First-principles data

Compound & Case & Theory & Remark & Infrared band strength per cell for out-of-plane polarisation [km/mol] \\
\hline
α-cristobalite SiO2(101) with 4.9 single silanols per nm² & band of the Si-O stretch of OH bonded to Si (mixed with the motion of the slab's own bonds; the lower in wavenumber of 2 such; one mode per cell) at the reacting site before the step O-HfCl3* + MeNH2 → O-HfCl2(NHMe)* + HCl (earlier: HfCl4 binds at O-H and loses Cl as HCl), 1.6 nm² cell & rev-vdW-DF2 & not checked against measurements & 41 \\